| formula | space group | case | method | directionally averaged hole effective mass (harmonic mean) [mₑ] | strain energy [meV per atom] | uniaxial tensile stress (negative in compression) [GPa] |
|---|---|---|---|---|---|---|
| ordered Ge0.375Si0.625 | Cm, monoclinic | [100] axis strained uniaxially by +0.75% | DFT (PBEsol) | 0.144 | 0.587 | 1.193 |